First-principles data

Calculations on CoAlGe (P4/nmm) with DFT (LDA) yield a density of states within about 0.2 eV of the Fermi level of 0.432 states/eV per atom, a spin polarisation near the Fermi level of 22.95 % and a largest spin moment on one atom of 0.475 μB.
With hybrid DFT (HSE06), we obtain for a neutral Hf-on-Ti antisite in MgHfTi2O7 (C2) (33-atom cell) a mean outward shift of the defect site's first shell of neighbours of 0.111 Å and a largest shift of a host atom of 0.797 Å.
Calculations on the (100) surface of Mg2LaPt2 (I4/mmm) (10.2 Å film) with DFT (r2SCAN) (remark: doubtful) yield a density of states within about 0.2 eV of the Fermi level of 0.356 states/eV per atom.
With hybrid DFT (HSE06), we obtain for the tetragonal Nb₈Ni (110) surface (I4/mmm) (6.8 Å film) (remark: doubtful: it includes the strain energy of another functional's geometry) a surface energy of 2.59 J/m2.
With hybrid DFT (HSE06), we obtain for rhombohedral Ca₄AgAu₂Bi (R3̄m) a calculated band gap of 0.00 eV.
Calculations on substitutional phosphorus on the selenium site (next to 4 Cd) in rhombohedral Cd₂ZnS₂Se (R3) (1 in 4) with DFT (r2SCAN) yield a substitution energy of 2.32 eV.
With PET-MAD-S 1.6 (machine-learned potential), we obtain for a neutral Si vacancy in BaAu2GaSi (P4/nmm) (30-atom cell, from the pure elements) a formation energy of 0.56 eV.
Calculations on monoclinic Ba₃In₂As₄ (C2/m) with DFT (LDA) (remark: doubtful: it includes the strain energy of another functional's geometry) yield a formation energy of -0.90 eV/atom.
With r2SCAN+rVV10, we obtain for substitutional chromium on the tin site in A15 V₃Sn (1 in 8) a substitution energy of 0.77 eV.
Calculations on neutral hydrogen in an interstitial position in triclinic Sc₃Si₅ (P1) (32-atom cell) with DFT (r2SCAN) yield a largest shift of a host atom of 0.131 Å.
With PET-MAD-S 1.6 (machine-learned potential), we obtain for tetragonal V₅S₄ (I4/m) a formation energy of -1.04 eV/atom.
With vdW-DF3-opt2, we obtain for substitutional aluminum on the gallium site in trigonal Ti₁₀Ga₆N (P3̄1m) (8.33% Al) a density of states within about 0.4 eV of the Fermi level of 0.941 states/eV per atom.
With WC, we obtain for Ag2HgSnSe4 (Pmn21) a calculated gap between filled and empty levels of 0.000 eV.
Calculations on substitutional nickel on the tin site in rutile SnO₂ (P4₂/mnm) (1 in 8) with WC yield a calculated widest gap near the Fermi level of 0.298 eV and a calculated gap between filled and empty levels of 0.112 eV. When undoped SnO2 (rutile, P42/mnm) is measured, the band gap is 3.5 eV.
Calculations on a neutral Si vacancy (site 1 of 8) in Zr2Ti5NiSi8 (Pm) (32-atom cell, from the pure elements) with DFT-PBEsol yield a formation energy of 2.06 eV.
With DFT-PBEsol, we obtain for the rhombohedral CsEuS₂ (112̄0) surface (R3̄m) (4.1 Å film) a net magnetic moment of 1.50 μB/atom.
Calculations on monoclinic Ru₄Co₅Ir₃ (C2) with DFT (r2SCAN) yield a density of 14.33 g/cm³, a mean distance to the nearest neighbour of 2.547 Å, a lattice constant a of 8.635 Å, a lattice constant b of 7.764 Å, a lattice constant c of 4.486 Å and a β of the conventional cell of 100.6 °.
With hybrid DFT (HSE06), we obtain for the tetragonal YbAu₂Si₂ (100) surface (I4/mmm) (10.6 Å film) (remark: doubtful) a density of states within about 0.2 eV of the Fermi level of 0.337 states/eV per atom.
Calculations on trigonal La₃CuAl₃Si₂ (P31m) with DFT-PBEsol yield a density of states within about 0.4 eV of the Fermi level of 0.478 states/eV per atom.
With hybrid DFT (HSE06), we obtain for substitutional rubidium on the cesium site in orthorhombic CsBF₄ (Pnma) (1 in 4) (remark: doubtful: it includes the strain energy of another functional's geometry) a substitution energy of 0.11 eV.
With DFT (r2SCAN), we obtain for the orthorhombic Au₄Al (010) surface (Cmmm) (14.6 Å film) a density of states within about 0.2 eV of the Fermi level of 0.347 states/eV per atom.
Calculations on the orthorhombic Zr₃FeN (110) surface (Cmcm) (9.3 Å film) with DFT-PBEsol yield a surface energy of 2.14 J/m2.
With HISS, we obtain for the rhombohedral Sc₂AsSe (112̄0) surface (R3̄m) (5.7 Å film) (remark: doubtful: it includes the strain energy of another functional's geometry) a surface energy of 1.26 J/m2.
With hybrid DFT (HSE06), we obtain for the hexagonal Sc₄GaGeC₂ (112̄0) surface (P6̄m2) (4.9 Å film) (remark: doubtful: it includes the strain energy of another functional's geometry) a surface energy of 1.58 J/m2.
Calculations on monoclinic Hf₂CoAu (P2₁/m) with DFT (r2SCAN) yield a volume of 17.7 Å³/atom.
Calculations on a neutral missing zinc atom (site 1 of 2) in orthorhombic Mg₃Zn₄O₇ (Imm2) (28-atom cell) with hybrid DFT (HSE06) yield a calculated widest gap near the Fermi level of 1.887 eV, a calculated gap between filled and empty levels of 0.249 eV, a net spin moment of the cell of 2 μB and a largest spin moment on one atom of 0.445 μB.
Calculations on the (010) surface of SrCaZnP2 (Cmc21) (8.0 Å film) with MACE-MPA-0+D3(BJ) (machine-learned potential) yield a surface energy of 0.97 J/m2.
With DFT (r2SCAN), we obtain for trigonal Sc₃RuCo₂Ga₃ (P31m) a density of states within about 0.4 eV of the Fermi level of 0.733 states/eV per atom, a spin polarisation near the Fermi level of -20.51 % and a largest spin moment on one atom of 1.070 μB.
With rev-vdW-DF2, we obtain for a 2D sheet of rhombohedral TaV₃Te₈ (R3̄m) (1 layer) a work function of 4.72 eV.
With DFT (r2SCAN), we obtain for orthorhombic NdPt (Cmcm) a net magnetic moment of 1.72 μB/atom.
With DFT (r2SCAN), we obtain for Sb4Te3 (R3m) a lattice constant a of 8.631 Å and a lattice constant c of 43.41 Å.
With r2SCAN+SOC, we obtain for the (100) surface of Ti3Ge (Cmcm) (9.0 Å film) (remark: doubtful: it includes the strain energy of another functional's geometry) a surface energy of 2.44 J/m2.